First-principles data

B on Si's site with added H near the interface of SiO2 on Si(001) (model 2), 2.8 Å into the Si from interface 1
functional: TASK
remark: one site in one model; one charge is only metastable; the same calculation in HSE06 missed its lab check
E(-1/-2) − E_V, with E_V of Si: 1.49 eV